MS2 predicts that Cu5Ag3 (P2/m, no. 10) (+3% isotropic strain within the (001) plane) has a calculated energy gap of 0.00 eV. HISS+SOC gives Au2Zr3 (I4/mmm, no. 139) a calculated energy gap of 0.00 eV. DFT-r2SCAN predicts that Pd9FeTi2 (P4/mmm, no. 123) (under +4.5% shear between [001] and [100]) has a calculated energy gap of 0.00 eV. DFT-HSE06 gives Y2Pt3PdGa2 (P3m1) a calculated energy gap of 0.00 eV. optPBE-vdW predicts that Y4GeBiSe2 (Imma, no. 74) has a calculated energy gap of 0.00 eV. DFT-r2SCAN gives coesite (silica) a calculated energy gap of 6.52 eV. Experiment gives SiO2 (phase not stated) a band gap of 9.0 eV (300 K). DFT-HSE06 gives CuRuMg2 (P4/mmm, no. 123) (+1% isotropic strain within the (110) plane) a calculated energy gap of 0.00 eV. DFT-HSE06 gives Al2Cd2MgCa (P-3m1, no. 164) (using the CaMgZn2Al2 cell parameters) a calculated energy gap of 0.00 eV. r2SCAN-L gives In2Rh4HfSi (P4/mmm, no. 123) ((001)-plane biaxial strain: +2%, cell clamped out of plane) a calculated energy gap of 0.00 eV. sX-LDA predicts that SnGaTi4 (P-6m2, no. 187) has a calculated energy gap of 0.00 eV. DFT-HSE06 gives AlIn5As2P4 (P1, no. 1) (-0.5% isotropic strain within the (010) plane) a calculated energy gap of 1.55 eV. DFT-PBEsol gives Ir3CrLa2P4 (P-4m2, no. 115) a calculated energy gap of 0.00 eV. DFT-PBEsol gives famatinite-type Cu3AsSe4 (+0.5% isotropic strain within the (110) plane) a calculated energy gap of 0.00 eV. Experiment gives unstrained Cu3AsSe4 (I-42m) a band gap of 0.88 eV (298 K). DFT-HSE06 predicts that Sn2Au5Cu5 (P2, no. 3) (5 GPa) has a calculated energy gap of 0.00 eV. DD-r2SCANH gives manganese hexafluorotitanate (MnTiF6) (Fm-3m, no. 225) (-1.5% isotropic strain within the (111) plane) a calculated energy gap of 5.68 eV. r2SCAN+rVV10 predicts that Al8Cu (I4/mmm, no. 139) (+2% isotropic strain within the (001) plane) has a calculated energy gap of 0.00 eV.